rev-vdW-DF2 run on solid Ta(tBu-amd)2(NtBu)F, molecular crystal, space group P21/c, 4 formula units per primitive cell, an ordered model of a disordered crystal finished: mean Ta-F bond length = 1.949 Å, mean Ta-N bond length = 2.145 Å, min. intermol. F-H dist. = 2.23 Å, shortest H···H contact between neighboring molecules = 2.02 Å, min. intermol. C-H dist. = 2.78 Å